First-principles data

At the r²SCAN on r²SCAN+rVV10 geometries level, 2H-phase MoTe2 (P63/mmc) with 1% Br-for-Te substitution (dopant concentration 2.6×10²⁰ cm⁻³) (bulk, supercell with neutral dopants, fixed undoped r2SCAN+rVV10 lattice, Wyckoff site symmetry m, spin-orbit coupling omitted) (remark: not checked against measurements; another form is close in energy, and other methods may prefer it) shows a share of the conduction band edge on Br of 0.3 % and a spin splitting of the conduction band edge (minority minus majority) of -0.002 eV.